Calculated properties

r²SCAN with independent particles and HSE06's gap, where absorption reaches 1 per μm run on BaSrZrNbO₆ (space group R3̄), gap: HSE06, wavelength: 589, thickness: 500 (remark: by direct transitions alone, 0.29 eV above the indirect gap) finished: absorption onset (α = 1 μm⁻¹) = 2.32 eV
DFT (r2SCAN) run on Ba₂Sr₃CaSi₂O₁₀ (space group Pmc2₁), (010) surface finished: H₂ adsorption energy ΔE_ads in the molecular state from r2SCAN = -0.13 eV
r²SCAN+U ΔSCF run on LaSiO₃F (space group P6̄2c) (remark: in a strongly distorted host) finished: Stokes shift ΔS for Ce³⁺ ions = 0.59 eV
DFT (r2SCAN) run on Sc₆GeTe₅ (space group C2/m) finished: bulk modulus B = 65 GPa
DFT (r2SCAN) run on CuScHf₂N₄ (space group P3̄m1) finished: mean atomic volume = 12.5 Å3/atom
hybrid DFT (HSE06) run on Li₈Ba₃Ca₃Si₄N₁₂ (space group P2) finished: calculated energy band gap = 3.05 eV
DFT (r2SCAN) run on Ba₂CdAs₂ (space group Cmc2₁) finished: magnetization M = 0.00 μ_B/atom
DFT (r2SCAN) run on MgBeAl₂Si₂N₆ (space group P2₁) finished: ρ_calc = 3.20 g cm⁻³, E_compound − E_competing phases = 52 meV per atom, cohesive energy = 5.64 eV per atom
DFT (r2SCAN) run on MgTi₈O₆ (space group P2/m) finished: calculated energy band gap = 0.00 eV
r²SCAN+U run on Zn3V2O8 (space group P21/c) finished: ρ_calc = 4.08 g cm⁻³, E_compound − E_competing phases = 19 meV per atom; vs measured: Zn3V2O8 (Cmce): density = 5000 kg/m³
hybrid DFT (HSE06) run on Zn₅Si₂₈P₄ (space group P2/m) finished: calculated energy band gap = 0.85 eV
DFT (r2SCAN) run on KSc₃S₅ (space group Pnma) finished: calculated smallest direct gap = 1.69 eV
DFT (r2SCAN) run on PdSbO₄ (space group P2₁2₁2) finished: highest magnetic moment on any atom = 0.51 Bohr magnetons, volume magnetization μ_0M = 0.00 T, energy of the lowest non-ferromagnetic order relative to the ferromagnetic state = -31 meV per magnetic atom
hybrid DFT (HSE06) run on Bi₁₂RhTa₂ReO₂₈ (space group P1) finished: mean atomic volume = 15.0 Å3/atom
DFT (r2SCAN) run on Ni₇Cu₄Sn₃Sb₅ (space group Amm2) finished: magnetization M = 0.00 μ_B/atom
r²SCAN+U run on Ni₂Pt₅O₁₂ (space group P2/m) finished: magnetization M = 0.00 μ_B/atom